With DFT-r2SCAN, we obtain for Ta5Ag3 (space group Cmm2) a volume of 18 Å³ per atom.

Calculations on LiMnAsO (space group Pmma) with BEEF-vdW yield a volume of 14 Å³ per atom.

Calculations on SbS2 (space group C2/m) (started as C2/m) with r2SCAN+D3(BJ) yield a volume of 24 Å³ per atom.

With DFT-PBEsol, we obtain for Pb3Ge5Se2Te6 (space group Cm) a volume of 28 Å³ per atom.

Calculations on TiVGe4 (space group F222) (+2.4% biaxial strain in the (001) plane) with DFT-PBEsol yield a volume of 15 Å³ per atom.

With SCAN+rVV10, we obtain for SrSe2 (space group Pnnm) a volume of 33 Å³ per atom.

Calculations on CaRuCuSi2 (space group I-4m2) (-0.5% biaxial strain in the (001) plane) with PET-OMat-S (machine-learned potential) yield a volume of 16 Å³ per atom.

Calculations on CuAuAl2S4 (space group I-4) (at 2 GPa) with DFT-HSE06 yield a volume of 19 Å³ per atom.

With DFT-PBEsol, we obtain for BiSb (bismuth antimonide) (space group R3m) a volume of 32 Å³ per atom.

Calculations on Co5Al4Ge (space group P4/mmm) (no spin) with DFT-PBEsol yield a volume of 11 Å³ per atom.

Calculations on TiCoSi (space group Pnma) (-1.6% biaxial strain in the (001) plane) with SevenNet-l3i5 (machine-learned potential) yield a volume of 13 Å³ per atom.

With SevenNet-0 (machine-learned potential), we obtain for Cu2GeSeTe2 (space group Cmc21) a volume of 26 Å³ per atom.

With MACE-MPA-0 (machine-learned potential), we obtain for ScAgIn2 (space group P4/mmm) (P4/mmm order with 67% unlike pairs) a volume of 22 Å³ per atom.

With DFT-r2SCAN, we obtain for PdIn2SnO6 (space group R3) a volume of 13 Å³ per atom.

Calculations on WSnS4 (space group P-6m2) with r2SCAN+rVV10 yield a volume of 20 Å³ per atom.

With PET-OMat-S (machine-learned potential), we obtain for CsRbSnI6 (space group I-4m2) (remark: doubtful) a volume of 48 Å³ per atom.